Computed values

Q: What does r2SCAN+rVV10 give for the reaction Si-H* + SiH3(NMe2) → Si-SiH3* + HNMe2 (ligand exchange on a hydrogen-ended surface) on H:Si(100)-2×1 with both atoms of every dimer singly terminated (in-plane supercell area of 1.18 nm²)?
A: The TS bond length of the new H-N bond is 1.07 Å, the Si···Si distance at the TS (bond formation) is 3.21 Å, the saddle-point distance R(Si···H) of the bond broken in the reaction is 2.26 Å and the saddle-point distance R(Si···N) of the bond broken in the reaction is 1.86 Å.

Q: What does r2SCAN+rVV10 give for the etch step (*NH)2(*O)SiF + HF(g) + NH3(g) → (*NH)2SiF2 + *OH + NH3(g) (HF breaking the Si-O back bond, with NH3 as the proton's relay; NH in place of two of the site's O neighbours) on α-cristobalite SiO₂(101) surface with 4.9 single silanols/nm² (simulation cell of 1.63 nm²) (remark: the saddle covers only a later part of the step)?
A: The zero-point energy correction to the TS energy with respect to the isolated reactants is 0.25 eV.

Task: estimate the HSE result for a defect pair of a lanthanum atom occupying a hafnium lattice site and a tungsten atom occupying a hafnium lattice site in monoclinic HfO₂ (charge +2, spin 1/2, about C1 symmetry, nucleus: Hf with 7 O at 2.00 to 2.57 Å, 2.19 Å from the atom with the most spin).
Answer: Voronoi spin population of the atom -0.015 electrons, Ns↑ − Ns↓ in the atom's PAW sphere -0.001 electrons, p-projected spin magnetization within the atom's PAW sphere -0.001 electrons and d-projected spin magnetization within the atom's PAW sphere -0.014 electrons

Task: estimate the r²SCAN result for cubic TaC in Fm-3m, No. 225 (under uniaxial tension along [111], all other stress components relaxed) (remark: past the first instability in r2SCAN).
Answer: ε_trans along [1-10] at ε_axial = +27.5% -4.9 %, ε_trans along [1-10] at ε_axial = +30% -5.5 %, ε_trans along [1-10] at ε_axial = +32.5% -6.1 %, ε_trans along [1-10] at ε_axial = +35% -6.8 %, ε_trans along [1-10] at ε_axial = +37.5% -7.3 % and ε_trans along [1-10] at ε_axial = +40% -7.9 %

Q: What does r2SCAN on HSE06 geometries give for a chromium atom occupying a hafnium lattice site in HfZrO₄ in Pc, No. 7 (polar orthorhombic phase, Hf and Zr in alternate (001) planes, charge -1, spin 3/2, about C1 symmetry, nucleus: O with 1 Cr at 2.05 Å, 1 Zr at 2.12 Å and 1 Hf at 2.13 Å, 2.05 Å from the atom with the most spin)?
A: The Voronoi spin population of the atom is 0.020 electrons.

Q: What does r2SCAN on HSE06 geometries give for a defect pair of a hafnium atom occupying a zirconium lattice site and a titanium atom occupying a zirconium lattice site in baddeleyite (ZrO₂) (spin-1/2 center with charge -1 and roughly C1 symmetry)?
A: The N↑ − N↓ summed over all Hf atoms is 0.00 electrons, the N↑ − N↓ summed over all O atoms is 0.08 electrons, the N↑ − N↓ summed over all Ti atoms is 0.87 electrons and the N↑ − N↓ summed over all Zr atoms is 0.05 electrons.

Task: estimate the r2SCAN on HSE06 geometries result for tungsten in an interstitial position in zincblende SiGe (an ordered alloy, charge +1, spin 1/2, about C3v symmetry, nucleus: W with 4 Si at 2.44 to 2.52 Å and 6 Ge at 2.79 to 2.87 Å, part of the defect and with the most spin) (remark: transition-metal guests' couplings missed their lab check; sensitive to the k-mesh; rough, as it's sensitive to the k-mesh; the orbital term is left out, and may be large; the isotropic part lacks core polarization; in a test radical the isotropic part was over 25% off the all-electron value).
Answer: dipolar hyperfine constant T(¹⁸³W) (A∥ = A_iso + 2T) 4.73 MHz

Q: What does HISS give for an iridium atom occupying a gallium lattice site in β-Ga₂O₃ in C2/m, No. 12 (6-fold O-coordinated Ga site, mean distance 2.00 Å, total magnetic moment 1 μB for q = +1 and 0 μB for q = 0) (remark: the host also self-traps holes; from an extrapolated curve; such barriers missed their lab check, and real ones can be far lower)?
A: The classical hole trapping barrier from configuration-coordinate potential energy curves, defect charge 0 before capture is 1.24 eV.

Q: What does ωB97M-V//r2SCAN+rVV10 give for N2 adsorbed on bare rutile TiO2(110) (coverage 0.87 per nm², intact) (remark: depends on the slab's thickness)?
A: The adsorption energy, negative when adsorption is favourable is -0.37 eV.

Task: estimate the ωB97M-V//ωB97X-D3(BJ) (ωB97X-V for some structures) result for the bimolecular gas-phase exchange ReCl₅ + BH₃ → ReHCl₄ + BH₂Cl (remark: not checked against measurements; strong spin-orbit coupling is left out).
Answer: ΔHTS (T = 298 K, triplet, step 1/2, rel. to separated reactants) -7.2 kJ/mol

Q: What does r²SCAN give for Na_i at the Si core of the vacancy-type Frank partial in hexagonal SiC in P6₃mc, No. 186 (4H polytype, b = 1/4[0001], ξ along ⟨11-20⟩, faulted (0001) plane, lowest-energy core among those searched, 12.3 Å line length per defect) (remark: this method missed its lab check in Si)?
A: The binding energy to the dislocation in charge state +1 (positive = attractive) is 3.73 eV.

Task: estimate the CCSD(T)//ωB97X-D3(BJ) result for the gas-phase ion-pair formation e⁻ + Ta(NEt)F3 → TaF3⁻ + NEt⁺ (rearranged) + e⁻ (remark: not checked against measurements).
Answer: Eth (thermochemical, 0 K) 12.04 eV